Computed values

When CaLa4Ni2N3 (space group Amm2, no. 38) (element: Ni) is calculated with r²SCAN, with a core hole, the mean EB(Ni 2p3/2) with the core hole included is 852.23 eV and the largest Ni 2p3/2 core-level shift between any two sites is 0.44 eV. When CsTaO(OH)4 (space group Imm2, no. 44) is calculated with HSE06, the theoretical direct gap Eg^dir is 5.62 eV and the theoretical energy gap including spin-orbit interaction is 5.51 eV. We ran r²SCAN+rVV10 on Na2Tl2SiSe4 (space group C2/c, no. 15) and found that its mean atomic volume is 27.3 Å³ per atom. When In3Al3Si5O16 (space group P21, no. 4) is calculated with r2SCAN, the theoretical VBM–CBM gap is 3.14 eV.